Simulation summary

DFT (r2SCAN) run on GaN, Be-Be pair (Be_Ga–Be_Ga), energetically preferred configuration in each charge state (remark: not checked against measurements) finished: lowest eigenvalue of the elastic dipole tensor in charge state -1, with the Fermi level at the VBM (positive for lattice expansion) = -16.0 eV, elastic dipole tensor, middle principal component, q = -1, E_F at VBM, positive if the defect expands the lattice = -15.6 eV, largest eigenvalue of the defect force-dipole tensor at charge -1, with the Fermi level at the valence band edge (positive when the defect expands the lattice) = -7.6 eV
r2SCAN+rVV10 run on Si(OEt)4 adsorbed on bare β-Si3N4(0001), coverage 0.67 per nm², intact (remark: partly dissociated, with a bond stretched by over 18%; the surface is metastable, as it has a lower form) finished: Bader net charge on the adsorbed molecule or its fragments = -0.05 e, vacuum energy level shift on adsorption = -1.29 eV
PBE0-D3(BJ)/SMD//B3LYP-D4 run on the aqueous cleavage of the Ge-F bond of Ge(OH)3-F by HF2⁻, 3 further explicit waters, etchant at 1 mol/L, associative path (remark: this method missed its lab check; the change with temperature is unreliable) finished: lg(k/s⁻¹) per bond from Eyring theory at 80 °C and c(etchant) = 1 mol/L = 8.5
ωB97M-V//ωB97X-D3(BJ) run on gaseous Sc(NH2)(NEtMe), name: amido(ethylmethylamido)scandium (remark: not checked against measurements) finished: adiabatic ionization potential with rearrangement of the cation = 5.22 eV
DFT (r2SCAN) run on amorphous gallium zinc oxide (5:1 Ga:Zn) with one O replaced by F, in place of an O atom that had three Ga neighbors at 1.84, 1.88 and 1.90 Å, Fermi level at the bottom of the conduction band, with 1/2 F2 and 1/2 O2 as references (remark: a learned potential made the glass; not checked against measurements; one site in one model; includes a lasting rearrangement of the glass) finished: formation energy at charge -1 = 0.53 eV
r2SCAN-D4//ωB97X-D3(BJ) run on reaction Mn(CF3)(CO)5(g) → Mn(CF3)(CO)4(g) + CO(g) (remark: not checked against measurements) finished: D_0 = 1.67 eV
DFT-PBEsol run on Sn monomer at an A step (square microfacet) on Pd(111) finished: shortest distance to an Pd atom at the bottom of the step = 2.63 Å, Bader charge at the step's foot = 0.69 e, absolute Hirshfeld spin magnetic moment at the base of the step = 0.00 μ_B
DFT (r2SCAN) run on amorphous oxide of Ga and Zn in the atomic ratio 1:2, O atom (bonded to 2 Ga and 2 Zn; 3.64 Å from the defect) at interstitial H (charge -1; as a hydroxyl; nearest metals Zn at 2.4 Å, Zn at 2.5 Å, Zn at 2.6 Å, Zn at 2.6 Å and Ga at 3.2 Å) (remark: not checked against measurements; a learned potential made the glass; metals trap two of the electrons, and in HSE06 such forms are almost never as stable as charge +1; includes a lasting rearrangement of the glass; without the cell's charged background, about 0.2 eV higher per unit of positive charge; with the core hole its sign may differ) finished: O 1s XPS binding energy shift (initial-state approximation) referenced to the mean of all O sites in the defect-free film = -0.20 eV, initial-state ΔBE(O 1s) vs. the same atom without the defect = -0.56 eV
r2SCAN+rVV10 run on a single Ni adatom on Cu(100) under 3% of biaxial tension (remark: not checked against measurements) finished: surface migration energy by the hopping mechanism, easiest direction = 0.748 eV, exchange-mechanism migration barrier of the adatom at the surface = 0.505 eV
hybrid DFT (HSE06) run on polar orthorhombic HfO2 in Pca21, Si-Ta pair (Si_Hf–Ta_Hf), energetically preferred configuration in each charge state (remark: the supercell may bias an open shell's anisotropy; not checked against measurements) finished: lowest eigenvalue of the elastic dipole tensor in charge state -2, with the Fermi level at the VBM (positive for lattice expansion) = 5.0 eV, elastic dipole tensor, middle principal component, q = -2, E_F at VBM, positive if the defect expands the lattice = 6.6 eV, largest eigenvalue of the defect force-dipole tensor at charge -2, with the Fermi level at the valence band edge (positive when the defect expands the lattice) = 16.0 eV
B3LYP-D4/C-PCM with no outer waters run on aqueous [Hg(NO3)2(H2O)4], distorted octahedral, singlet, ligand bound by 2 O; ligand, in any protonation state: nitrate finished: internuclear distance between the most positively charged H and the O bonded to it = 0.972 Å, zero-point energy (ZPE) = 339.0 kJ/mol, mercury coordination number (CN) = 6
rev-vdW-DF2//r2SCAN+rVV10 run on amorphous Si2N2O surface with 1.7 NH2/nm², 3.4 OH/nm² and 3.4 NH/nm², etch step (*NH)(*O)SiF2 + H2O(g) → (*O)SiF2(OH) + *NH2 (H2O breaking the Si-N back bond; once the site has reacted with 1 HF), Si site (starting bonds F 1.58, F 1.60, O 1.62, N 1.68 Å) whose 1.68 Å bond is broken, cell area 1.18 nm² (remark: not checked against measurements; one patch of a glass that a learned potential made; one site of one small amorphous model; the surface is metastable, as it has a lower form) finished: E_ads of the reactant (negative if bound) = -0.65 eV
r2SCAN+rVV10//rev-vdW-DF2 run on surface reaction Al(N(CH3)2)3F(ads) → Al(N(CH3)2)2F(ads) + N(CH3)2(ads) on RuAl(110) with mixed Al/Ru termination (remark: this method puts whole depositions too far uphill; the slab's lower magnetic state isn't used) finished: reaction energy for separately adsorbed reactants and products = -0.45 eV
r2SCAN+rVV10 on rev-vdW-DF2 geometries run on Al(111) (clean surface), ordered monolayer of the alkyne C20H38 (R-C≡CH → RCC* + ½ H2, R = octadecyl), coverage 4.15 molecules nm⁻², 2 per surface cell (remark: not checked against measurements) finished: substrate work function before coating = 4.15 eV
r2SCAN on HSE06 geometries run on ordered Hf0.5Zr0.5O2 in Pc, W-O pair (W_Hf–O_i), polar orthorhombic phase, Hf and Zr in alternate (001) planes, charge -2, spin 1, about C1 symmetry, nucleus: O with 3 Zr at 2.07 to 2.87 Å, 1 Hf at 2.08 Å and 2 O at 2.29 to 2.37 Å, part of the defect, 3.17 Å from the atom with the most spin (remark: in a test radical the isotropic part was over 25% off the all-electron value) finished: ¹⁷O A_iso = 0.06 MHz, A_dip(¹⁷O) (A∥ = A_iso + 2A_dip) = -0.25 MHz
PBE0-D3(BJ)//ωB97X-D3(BJ) run on gas-phase ion-pair formation e⁻ + TeCl(OSiMe3) → TeCl⁻ + OSiMe3⁺ (rearranged) + e⁻ (remark: not checked against measurements) finished: thermochemical onset at 0 K = 6.51 eV
DFT (r2SCAN) run on CdTe in F-43m, under equibiaxial tensile strain in the (100) plane, relaxed along the normal finished: interatomic distance of the most elongated Cd-Te neighbor pair at 0% applied biaxial strain = 2.838 Å, interatomic distance of the most elongated Cd-Te neighbor pair at 0.8% applied biaxial strain = 2.843 Å, interatomic distance of the most elongated Cd-Te neighbor pair at 2% applied biaxial strain = 2.851 Å, interatomic distance of the most elongated Cd-Te neighbor pair at 4% applied biaxial strain = 2.863 Å, interatomic distance of the most elongated Cd-Te neighbor pair at 6% applied biaxial strain = 2.876 Å, interatomic distance of the most elongated Cd-Te neighbor pair at 8% applied biaxial strain = 2.890 Å
RPBE//rev-vdW-DF2 run on cyclo[C(CH3)(SiI)CHCHCHCH](ads) → MeCp(ads) + SiI(ads) on ScSi(010), Sc/Si-terminated, axes c < a < b (remark: not checked against measurements) finished: reaction energy for separately adsorbed reactants and products = -3.29 eV
LAK on r2SCAN geometries run on amorphous oxide of In and Ga in the atomic ratio 2:1, O atom (bonded to 3 In and 1 Ga; 2.57 Å from the defect) at an O vacancy (charge +2; the missing O was bonded to 2 In and 2 Ga; nearest metals In at 2.1 Å, Ga at 2.2 Å, In at 2.2 Å, Ga at 2.5 Å and Ga at 3.7 Å) (remark: such values missed their lab check; a learned potential made the glass) finished: ¹⁷O QCC (C_Q) = 2.70 MHz
r2SCAN+rVV10 run on a Ge dangling bond (backed by two Ge and one O) near the interface of GeO2 on Ge(001), 0.9 Å into the Ge from interface 1, total charge 0, reaction: Ge-H + NH3 → Ge-NH2 + H2 (remark: one path at one site in one model; the bonds that change differ from those named; an end point may not be fully relaxed; may include a change elsewhere in the stack; the path dips below its start; not checked against measurements) finished: reaction energy = -0.55 eV
PBE0-D3(BJ)//ωB97X-D3(BJ) run on the gas-phase protolysis TiCpCl3 + N2H4 → Ti(NH2NH)CpCl2 + HCl (remark: the same calculation in ωB97M-V missed its lab check on activation energies; one step's saddle wasn't found in DFT) finished: singlet TS enthalpy at 298 K with respect to the isolated reactants (step 1 of 2) = -2.2 kJ/mol
DFT (r2SCAN) run on W in Pm-3n, A15, tension ∥ [111], all other σ_ij = 0 (remark: not checked against measurements; the functionals may not fail in the same way) finished: engineering strain corresponding to the ideal tensile strength = 17.5 %
rev-vdW-DF2 run on SiClI3(ads) → SiI3(ads) + Cl(ads) on hexagonal MoSi2(10-11) (Si termination) (remark: this method missed its lab check; the surface itself rearranges) finished: activation energy from the adsorbed reactant = 0.86 eV, E_TS relative to the gas-phase reactant = 0.14 eV
HSE06-D3(BJ)//r2SCAN+rVV10 run on hexagonal La2O3(0001) with no adsorbates, etch step COF2(g) → COF (on 1 La and 1 O) + F (on 3 La), with the surface's La-O formed (COF2 breaking its C-F bond), computational cell spanning 1.20 nm² in the surface plane finished: computed initial thin-slab band gap including surface states = 5.39 eV, HOMO level of the slab before the etch step (E_vac = 0) = -6.44 eV, slab LUMO energy vs. vacuum before the reaction step = -1.05 eV, computed gap between the highest occupied and lowest unoccupied levels of the thin slab with adsorbed products, including surface states = 5.24 eV
harmonic transition-state theory on optB88-vdW//rev-vdW-DF2 run on elementary step SiCl3CH3* → SiCl2CH3* + Cl* at the Si/Ti-terminated (0001) surface of Ti5Si3 (remark: the same calculation in rev-vdW-DF2 missed its lab check on barriers; the program warned about an electronic state; no saddle was found on the path) finished: log10 of the site-normalized backward rate constant in s⁻¹ at unit coverages, 300 °C = -15.2, log10 of the reaction probability per incident gas molecule at 300 °C = 0.0
DFT (r2SCAN) run on amorphous In-Ga-Zn oxide (In:Ga:Zn = 2:1:3), O atom (bonded to 2 Ga and 1 Zn; 2.98 Å from the defect) at interstitial H (charge +1; as a hydroxyl; nearest metals In at 2.7 Å, In at 2.8 Å, Zn at 2.8 Å, Zn at 2.8 Å and Ga at 3.1 Å) (remark: not checked against measurements; a learned potential made the glass; includes a lasting rearrangement of the glass; without the cell's charged background, about 0.2 eV higher per unit of positive charge; with the core hole its sign may differ) finished: O 1s XPS binding energy shift (initial-state approximation) referenced to the mean of all O sites in the defect-free film = 0.31 eV, initial-state ΔBE(O 1s) vs. the same atom without the defect = 0.08 eV
r2SCAN+rVV10 + harmonic transition-state theory on rescaled rev-vdW-DF2 geometries and vibrations run on outward migration of fluorine at the Ir(211) stepped surface, least tightly bound of 4 adsorbed F per cell (5.5 per nm²), returning to its most stable surface site from its most stable site up to 2.15 Å below, with the others kept on the surface (remark: not checked against measurements; a host atom moved far off its site; metastable, as a structure with a displaced host atom lies lower; the saddle leads to a state with a displaced host atom) finished: common logarithm of the first-order rate constant (s⁻¹) at 200 °C = 12.1, common logarithm of the first-order rate constant (s⁻¹) at 300 °C = 12.3, common logarithm of the first-order rate constant (s⁻¹) at 400 °C = 12.3
hybrid DFT (HSE06) run on C_i near the a-HfO2/a-InGaZn4O7 interface, 1.1 Å into the amorphous InGaZn4O7 from interface 2, bonded to 3 O at charge +4, bonded to 1 In + 2 O at charge 0 (remark: one site in one model; one charge is only metastable; the glass itself may hold the carrier; includes a wider rearrangement of the stack; the defect moves or rebonds away from this site; not converged with the cell's size; an unsure charge correction; its depth differs with its charge; this method missed its lab check) finished: Fermi level above the amorphous InGaZn4O7 VBM at which charge states +4 and 0 have equal formation energy = 3.21 eV, thermodynamic transition level (+4/0), energy below the conduction band minimum of amorphous InGaZn4O7 = -0.73 eV, Fermi level above the amorphous HfO2 VBM at which charge states +4 and 0 have equal formation energy = 3.23 eV, thermodynamic transition level (+4/0), energy below the conduction band minimum of amorphous HfO2 = 2.33 eV
transition-state theory with Eckart tunneling on PW6B95-D3(BJ)//ωB97X-D3(BJ) run on the gas-phase oxidative addition Rh(hfac)(CO)2 + SiH2Cl2 → Rh(SiH2Cl)(hfac)Cl(CO)2, hfac: hexafluoroacetylacetonate (remark: the same calculation in ωB97M-V missed its lab check on rates; may be far slower at low pressure) finished: decadic logarithm of the reaction rate constant in cm³ per molecule per second at 100 °C in the high-pressure limit = -28.5, decadic logarithm of the reaction rate constant in cm³ per molecule per second at 200 °C in the high-pressure limit = -25.7, decadic logarithm of the reaction rate constant in cm³ per molecule per second at 300 °C in the high-pressure limit = -23.9, decadic logarithm of the reaction rate constant in cm³ per molecule per second at 400 °C in the high-pressure limit = -22.6
DD-r2SCAN run on Cu2O in Pn-3m, Mg substitutional on Cu (Mg_Cu), total spin moment of 1 μB in the 0 charge state and 0 μB in the -1 charge state, with a metastable structure in the 0 charge state (remark: such barriers missed their lab check, and real ones can be far lower) finished: classical barrier for electron capture at charge state 0 (configuration-coordinate diagram) = 0.15 eV, Marcus barrier for electron capture in charge state 0 = 0.09 eV
DFT-PBEsol run on wurtzite AlN with Mg on 8.33% of the cation sites and Ge on 8.33% of the cation sites, stress-free, one quasi-random Al40Mg4Ge4N48 cell, uniform polarization reversal through the layered hexagonal structure (remark: the same calculation in r2SCAN+rVV10 missed its lab check; real films switch at far lower fields) finished: E_c,int from the path's maximum slope, forward direction = 27.2 MV/cm, intrinsic E_c from the steepest slope of the path (backward) = 27.2 MV/cm
DFT (r2SCAN) run on amorphous oxide of Ga and Zn in the atomic ratio 1:1, Ga atom (bonded to 4 O at 1.81 to 1.92 Å) (the 2nd highest in coupling of 6 such), pristine structure from quench run 3 (remark: such values missed their lab check; a learned potential made the glass) finished: ⁷¹Ga NMR quadrupolar coupling parameter C_Q = 13.9 MHz, asymmetry parameter η of the electric field gradient tensor = 0.87